Simulation summary

With r²SCAN on HSE06 geometries, we obtain for a complex of N on the O site and Ti on the Zr site in m-zirconia (charge 0, spin 1/2, on the O site with 3 Zr at a mean 2.09 Å, about C1 symmetry, nucleus: Zr with 6 O at 2.05 to 2.25 Å and 1 N at 2.18 Å, 2.18 Å from the atom with the most spin) (remark: not checked against measurements; this charge is never the stable one) a quadrupole coupling eQVzz/h of ⁹¹Zr of -26.1 MHz.
With HSE06-D3(BJ)//r²SCAN+rVV10, we obtain for the reaction O-SiH(NMe2)2* + NH3 → O-Si(NH2)(NMe2)2* + H2 (co-reactant's ligand exchange; following O-H* + SiH(NMe2)3 → O-SiH(NMe2)2* + HNMe2; the grafted Si is bonded to one O of the surface) on α-cristobalite SiO2(101) with 4.9 single silanols per nm² (1.63 nm² cell) (remark: r2SCAN+rVV10 missed its lab check on barriers; a higher saddle may lie on the way) an activation barrier (from the adsorbed state) of 1.66 eV, a transition-state energy (relative to the separated reactants) of 1.01 eV and a reverse barrier (from the adsorbed products) of 1.16 eV.
With hybrid DFT (HSE06), we obtain for Mg on Al's site next to Mg on Al's site in wurtzite AlN in P63mc (charge 0, spin 1, about Cs symmetry, nucleus: Mg with 4 N at 1.99 to 2.19 Å, part of the defect, 2.19 Å from the atom with the most spin) (remark: the isotropic part lacks core polarization) an isotropic ²⁵Mg hyperfine coupling a of 3.79 MHz and an axial ²⁵Mg hyperfine coupling b (A∥ = a + 2b) of -0.96 MHz.
Calculations on thermal ALD of Ir on Ir(100) using CpIr(COD) and HCOOH (doses: 10 Pa for 2 s then 100 Pa for 10 s, with 5 s purges, cod: 1,5-cyclooctadiene) with a mean-field microkinetic model on RPBE//rev-vdW-DF2 (worse than guessing on published processes) (remark: this model missed its lab check; the model has no sink for the precursor's carbon, so any that stays limits growth; no growth of Ir; that may be false, as this functional puts deposition too far uphill) yield a net Ir growth per cycle (300 °C) of 0.036 atoms/nm² and a net Ir growth per cycle (400 °C) of 0.062 atoms/nm².
Calculations on gaseous Sb(SiMe3)Cl2 (name: dichloro(trimethylsilyl)antimony) with PBE0-D3(BJ)//ωB97X-D3(BJ) (remark: not checked against measurements) yield a vertical ionization energy of 8.40 eV, an adiabatic ionization energy of 7.94 eV, a vertical electron affinity of 0.39 eV, an adiabatic electron affinity of 1.75 eV and an anion vertical detachment energy of 3.39 eV.
Calculations on B on the Se site in α-bismuth selenide (Wyckoff site 3a, coordination number 6 with Bi ligands, mean distance 3.07 Å, each chemical potential equal to the energy per atom of the pure element) with r²SCAN+rVV10 with HSE06 band edges (remark: an unsure finite-size correction; not checked against measurements) yield a formation energy with Fermi level in mid gap of 3.22 eV and a most stable charge with Fermi level in mid gap of 5 e.
Calculations on the band of the rock of GeH3 bonded to Ge (4 modes per cell) at the reacting site after the step Ge2H6(g) → GeH3* + GeH3* (at the two atoms of one dimer (bare Ge and bare Ge)) on otherwise H-terminated Ge(001)-2×1 (supercell cross-section 2.6 nm²) with r²SCAN+rVV10 (remark: the product may have lower forms) yield a harmonic wavenumber (intensity-weighted mean) of 450 cm-1 and a harmonic wavenumber with D in place of H of 330 cm-1.
With DFT (r2SCAN), we obtain for an N dangling bond plus added F (two Si back-bonds) near the Si3N4/Al0.25Ga0.75N polar-face interfaces (Al0.25Ga0.75N(000-1)/a-Si3N4, N face, interface 2, distance 4.6 Å into a-Si3N4) (remark: one site in one model; a metastable level in HSE06; the glass itself may hold the carrier; a lower structure may be missing; a nearby site is lower; a lower state of another sort isn't counted; the defect moves or rebonds away from this site; the carrier is trapped on other atoms nearby; the same calculation in HSE06 missed its lab check) a transition level above valence band of Al0.25Ga0.75N (+1/0) of 0.93 eV.
With ωB97M-V/SMD//B3LYP-D4, we obtain for the aqueous reaction SiF3(SiH2CH3) + H2O → SiH3(CH3) + SiF3(OH) (undissociated molecules at 1 mol/L in pure water, no explicit solvent) (remark: checked against only a few measurements) a Gibbs energy of reaction at 25 °C of -118.2 kJ/mol and an electronic energy of reaction of -101.2 kJ/mol.
With hybrid DFT (HSE06), we obtain for Mg on Ga's site next to Mg on Ga's site in zinc-blende GaP in F-43m (charge -1, spin 1/2, about C2v symmetry, nucleus: P with 4 Ga at 2.36 to 2.37 Å, 7.71 Å from the atom with the most spin, mean of 2 alike) (remark: probably depends on the cell's size; the isotropic part lacks core polarization) a principal ³¹P hyperfine value (smallest in size) of -1.99 MHz, a principal ³¹P hyperfine value (middle in size) of -2.43 MHz and a principal ³¹P hyperfine value (largest in size) of 29.5 MHz.
Calculations on CHOH on acac-precovered Rh(211) (1.7 acac/nm²) (1.78 nm² cell, acac: acetylacetonate) with optB88-vdW//rev-vdW-DF2 (remark: the same calculation in rev-vdW-DF2 missed its lab check on clean surfaces) yield a formation energy (against CH4(g), H2O(g) and H2(g)) of 0.69 eV.
With optB86b-vdW on r²SCAN geometries, we obtain for vacancy-mediated migration of Rh in AlOs in Pm-3m (Os-site species + V_Os pair, chemical-potential range cut off by elemental precipitation or spontaneous vacancies, stability against other compounds not imposed) (remark: the same calculation in r2SCAN missed its lab check; diffusion in real samples may be far faster) an activation energy of diffusion with equilibrium vacancies (Os-rich) of 4.15 eV and an activation energy of diffusion with equilibrium vacancies (Al-rich) of 3.41 eV.